Calculated properties

- LaPd5 in P6/mmm, on the lattice of LaNi5: PBE density of states within about 0.2 eV of the Fermi level 0.601 states/eV per atom
- MoWTaS6 in P3m1, no. 156, (0001) biaxial strain, ε = -1.5%: vdW-DF-cx density of states within about 0.2 eV of the Fermi level 0.261 states/eV per atom
- In3GaAsBi3 in Pmm2, on the lattice of In3GaAsSb3: SCAN (remark: doubtful) density of states within about 0.2 eV of the Fermi level 0.088 states/eV per atom
- TiSeTe, freestanding sheet: PBE+SOC density of states within about 0.2 eV of the Fermi level 0.449 states/eV per atom
- Fe2YLaO6 in P4/mmm, no. 123: PBE density of states within about 0.2 eV of the Fermi level 0.486 states/eV per atom, spin polarisation near the Fermi level -60.36 %, largest spin moment on one atom 2.427 μB
- Sn3CuO4 in P4mm, no. 99, P = 1 GPa: rev-vdW-DF2 density of states within about 0.2 eV of the Fermi level 0.212 states/eV per atom
- GeSi2C2 in R3m, no. 160, P = 4.5 GPa: LDA density of states within about 0.2 eV of the Fermi level 0.203 states/eV per atom
- MnCrP2 in P-3m1, no. 164: revPBE density of states within about 0.2 eV of the Fermi level 0.609 states/eV per atom, mean Fermi velocity 2.891 10⁵ m/s, spin polarisation near the Fermi level -7.09 %, largest spin moment on one atom 1.609 μB